Simulation summary

formula & space group & case & functional & calculated bandgap [eV] \\
\hline
Ga3Al2P2Sb3 (010) surface & Cm, No. 8 & thickness t = 4.1 Å & PBEsol+D3(BJ) & 1.54 \\
AgAl3In2Se8 & P-4, No. 81 & - & PBE0 & 2.21 \\
ZrTa2Al4 & I4/mmm, No. 139 & - & LDA & 0.00 \\
caesium auride oxide (Cs3AuO) & P63/mmc, No. 194 & - & HSE06 & 2.43 \\
Sc2Fe2CSn2 & C2/m, No. 12 & - & PBEsol+DMFT & 0.00 \\
Pt4PdZn5 (110) surface & P4/mmm, No. 123 & thickness t = 8.0 Å & LDA & 0.00 \\
Mg3Zn2 & Immm, No. 71 & - & HSE03 & 0.00 \\
TaMo3Se8 & Pm, No. 6 & two-dimensional crystal, 2L & r2SCAN+rVV10 & 0.00 \\
LiCrCoIO6 & R3 & - & vdW-DF-cx & 0.42 \\
InSn3 & - & slab cut parallel to the (0001) plane, with a thickness of about 11 Å & HSE06 & 0.00 \\
GaAlBi2 & R3m, No. 160 & - & HISS & 0.00 \\
Zr4ZnIn & C2/m, No. 12 & - & HISS & 0.00 \\
Ti3Sn (100) surface & I4/mmm, No. 139 & thickness t = 4.0 Å & optPBE-vdW & 0.00 \\
AuCu2SiS4 (100) surface & I-42m, No. 121 & thickness t = 8.0 Å & r²SCAN & 0.00 \\
Ti2VMo2 & - & slab cut parallel to the (0001) plane, thickness ≈ 14 Å, indices referred to the ordered cell, Hf substituted for the outermost Ti & PBEsol & 0.00 \\
Nb3TiC2Ge2 (11-20) surface & P3m1, No. 156 & thickness t = 4.7 Å & HSE12s & 0.00 \\